Compound	Space group	Method	Result
rhombohedral BaAg6In12	R-3m, #166	r2SCAN meta-GGA	mean Bader basin volume V_Bader of Ba 31.7 Å^3; mean Bader basin volume V_Bader of Ag 22.5 Å^3; mean Bader basin volume V_Bader of In 25.1 Å^3
tetragonal Sr2Bi	I4/mmm, #139	r2SCAN+rVV10	σ_abs/V for a small spherical nanoparticle in water at λ = 400–700 nm 8.4 μm²/μm³; σ_abs/V for a small spherical nanoparticle in water at λ = 700–1350 nm 2.7 μm²/μm³
Y3InS	Pnma	r2SCAN+rVV10	Bader partial charge averaged over Y sites 1.35 e; Bader partial charge averaged over In sites -2.22 e; Bader partial charge averaged over S sites -1.84 e
monoclinic Ca2Fe2N3	C2/m, #12	r2SCAN meta-GGA	volume 13.2 Å³/atom
LaTi2Fe9	R-3m	r2SCAN meta-GGA	La-site Vzz -10.1 ×10²¹ V/m²; quadrupole asymmetry parameter for lanthanum 0.00; abs(CQ) for La 50.2 MHz; highest nuclear quadrupole resonance frequency of lanthanum 10.8 MHz; Ti-site Vzz -0.29 ×10²¹ V/m²; quadrupole asymmetry parameter for titanium 0.00
α-MnMoO4	-	HSE06 hybrid DFT	computed minimum direct energy gap 3.56 eV
Ba2MgRh4Sb3	P-4m2	r2SCAN meta-GGA	Rh–Sb nearest-neighbor distance 2.66 Å; Mg–Rh nearest-neighbor distance 2.68 Å; Ba–Rh nearest-neighbor distance 3.48 Å
rhombohedral LaYRu4	R3m, #160	r2SCAN meta-GGA	dNN(Ru–Ru) 2.61 Å; La–Ru nearest-neighbor distance 3.14 Å; Y–Ru nearest-neighbor distance 3.14 Å
trigonal SrErInBr6	P-31c, #163	r2SCAN+rVV10	ΔEf -1.88 eV per atom
U2N3H	C2/m	r2SCAN meta-GGA	U–N nearest-neighbor distance 2.20 Å; U–H nearest-neighbor distance 2.32 Å
tetragonal TaFe2Pd	P4/mmm, #123	r2SCAN meta-GGA	ε″ (interband, 3 eV) 23; ε″ (interband, 5 eV) 8.8
V6IrSi	Pm-3	r2SCAN meta-GGA	V-site Vzz -2.81 ×10²¹ V/m²; quadrupole asymmetry parameter for vanadium 0.34; abs(CQ) for V 3.53 MHz; highest nuclear quadrupole resonance frequency of vanadium 0.747 MHz; Ir-site Vzz 0.00 ×10²¹ V/m²; Si-site Vzz 0.00 ×10²¹ V/m²